Calculated properties

PET-MAD-S 1.6 (machine-learned potential) gives tetragonal beryllium mercury sulfide (BeHgS2) (space group P-4m2) an E_f of -0.7 eV/atom. LDA gives cubic Ga4 P1 Sb3 (space group P-43m) an E_f of -0.2 eV/atom.